Calculated properties

formula	case	theory	remark	result
the reaction HI* + F* → HF* + I* on Mo(110)	-	optB88-vdW//rev-vdW-DF2	not checked against measurements	reaction energy (each species adsorbed separately) -0.70 eV
elementary step *IrCl3 + *SiI3 → *IrCl2 + *SiClI3 on the Si-terminated (011) surface of IrSi (b < a < c setting)	-	RPBE//rev-vdW-DF2	this method puts whole depositions too far uphill; a bond is so stretched that an adsorbate may be little more than its pieces	reaction energy (each species adsorbed separately) 0.60 eV
(2×1)-reconstructed Si$_{0.5}$Ge$_{0.5}$(100) with each dimer atom capped by one H	reaction Ge-H* + SiHCl3 → Ge-Cl* + SiH2Cl2, 1.22 nm² supercell	ωB97M-V//r²SCAN+rVV10 with a CCSD(T) cluster correction	not checked against measurements; one random arrangement of the alloy	reaction energy (from the separated reactants to the adsorbed products) -0.10 eV; reaction energy (from the separated reactants to the separated products) 0.19 eV; desorption energy of the gaseous product 0.29 eV
bare copper(111)	reaction Hf(NEtMe)4 → C12H31HfN4* + H* (by C-H scission; Hf(NEtMe)4 = tetrakis(ethylmethylamido)hafnium) at a full inhibitor layer of butanethiol (bound by BuSH → C4H9S* + ½ H2; 6.1 per nm²), less one molecule per cell,, 1.48 nm² supercell	r²SCAN+rVV10	not checked against measurements; a surface atom is drawn up, over an unknown barrier	reaction energy (from the separated reactants to the adsorbed products) 1.40 eV